rev-vdW-DF2 gives W3MoC4 (P-6m2) a near-Fermi-level density of states (DOS, window half-width ≈ 0.2 eV) of 0.163 states/eV per atom.
r2SCAN gives a (101)-oriented Sc₃PdGa₂ surface (#123) (d_slab = 9.4 Å) a near-Fermi-level density of states (DOS, window half-width ≈ 0.2 eV) of 0.679 states/eV per atom.
r2SCAN gives the (100) surface of Nb8V2Mo (C2/m) (22.6 Å film) a near-Fermi-level density of states (DOS, window half-width ≈ 0.2 eV) of 1.304 states/eV per atom.
r2SCAN gives a (110)-oriented ScV₄Ru₅ surface (#123) (d_slab = 8.5 Å) a near-Fermi-level density of states (DOS, window half-width ≈ 0.2 eV) of 0.777 states/eV per atom.
PBEsol gives a (101̄1)-oriented VNi₆Ge₆ surface (#191) (d_slab = 7.5 Å) a near-Fermi-level density of states (DOS, window half-width ≈ 0.2 eV) of 0.789 states/eV per atom, a DOS spin polarization near E_F of -2.17 % and a maximum atom-resolved spin moment of 1.372 μB.
r2SCAN gives a (101)-oriented Ni₅Cu surface (#123) (d_slab = 9.6 Å) a near-Fermi-level density of states (DOS, window half-width ≈ 0.2 eV) of 1.000 states/eV per atom, a DOS spin polarization near E_F of -67.91 % and a maximum atom-resolved spin moment of 0.897 μB.
LDA gives a (001)-oriented fcc aluminium surface (d_slab = 12.0 Å) a near-Fermi-level density of states (DOS, window half-width ≈ 0.2 eV) of 0.430 states/eV per atom.
TM gives the (100) surface of Zr2CSi (Pmn21) (6.4 Å film) a near-Fermi-level density of states (DOS, window half-width ≈ 0.2 eV) of 0.449 states/eV per atom.
r2SCAN+SOC gives a (100)-oriented CaSc₂Pd₂ surface (#127) (d_slab = 7.8 Å) a near-Fermi-level density of states (DOS, window half-width ≈ 0.2 eV) of 0.871 states/eV per atom.
GAM predicts that a (100)-oriented In₈Sn₃ surface (#12) (d_slab = 15.3 Å) (remark: doubtful: the cells may differ in a second way, such as a distortion that only some of them made, so their differences needn't come from the stated change) has a near-Fermi-level density of states (DOS, window half-width ≈ 0.2 eV) of 0.424 states/eV per atom.
vdW-DF3-opt2 gives a (112̄0)-oriented InGa₄Bi surface (#191) (d_slab = 4.7 Å) (remark: doubtful) a near-Fermi-level density of states (DOS, window half-width ≈ 0.2 eV) of 0.419 states/eV per atom.
HSE06 gives a (100)-oriented La₂Ir₂Pt₂P₃ surface (#119) (d_slab = 8.2 Å) a near-Fermi-level density of states (DOS, window half-width ≈ 0.2 eV) of 0.361 states/eV per atom.
r2SCAN+rVV10 predicts that RuCo₄Al₅ (#123) has a near-Fermi-level density of states (DOS, window half-width ≈ 0.2 eV) of 0.300 states/eV per atom.
r2SCAN+SOC gives the (110) surface of Zr3InC (C2/m) (8.4 Å film) a near-Fermi-level density of states (DOS, window half-width ≈ 0.2 eV) of 0.752 states/eV per atom.
HSE06 gives a (112̄0)-oriented Mg₂Sc₂Pt₃ surface (#166) (d_slab = 9.1 Å) a near-Fermi-level density of states (DOS, window half-width ≈ 0.2 eV) of 0.440 states/eV per atom.
PBEsol predicts that a (100) surface slab of Cu₈Al (film thickness ~8 Å, {110}-oriented with respect to the parent cubic axes) (remark: doubtful) has a near-Fermi-level density of states (DOS, window half-width ≈ 0.2 eV) of 0.290 states/eV per atom.